{"formula": "adlayer of tmeda on Al-terminated NiAl(100)", "case": "1.49 nm² cell, tmeda: tetramethylethylenediamine", "xc": "rev-vdW-DF2", "remark": "not checked against measurements", "E_ads per adsorbate at 0.7 nm⁻² (average, negative = bound) [eV]": -1.81, "E_ads per adsorbate at 1.3 nm⁻² (average, negative = bound) [eV]": -1.67, "E_ads per adsorbate at 2.7 nm⁻² (average, negative = bound) [eV]": -1.19}
{"formula": "NO adlayer on the Al-terminated Ni2Al3 (10-11) facet", "case": "surface cell area 1.21 nm²", "xc": "RPBE//rev-vdW-DF2", "remark": "not checked against measurements; the surface itself rearranges", "E_ads per adsorbate at 9.9 nm⁻² (average, negative = bound) [eV]": -2.49, "E_ads per adsorbate at 10.8 nm⁻² (average, negative = bound) [eV]": -2.30}
{"formula": "Ir(100) slab with a NO adsorbate layer", "case": "surface cell area 1.19 nm²", "xc": "optB88-vdW//rev-vdW-DF2", "E_ads per adsorbate at 0.8 nm⁻² (average, negative = bound) [eV]": -2.54, "E_ads per adsorbate at 3.4 nm⁻² (average, negative = bound) [eV]": -2.56, "E_ads per adsorbate at 5.0 nm⁻² (average, negative = bound) [eV]": -2.53, "E_ads per adsorbate at 6.7 nm⁻² (average, negative = bound) [eV]": -2.51, "E_ads per adsorbate at 8.4 nm⁻² (average, negative = bound) [eV]": -2.47, "E_ads per adsorbate at 10.1 nm⁻² (average, negative = bound) [eV]": -2.43}
{"formula": "Rh(100) slab with a C2H4 adsorbate layer", "case": "surface cell area 1.16 nm²", "xc": "rev-vdW-DF2", "E_ads per adsorbate at 6.0 nm⁻² (average, negative = bound) [eV]": -1.14, "E_ads per adsorbate at 6.9 nm⁻² (average, negative = bound) [eV]": -0.93}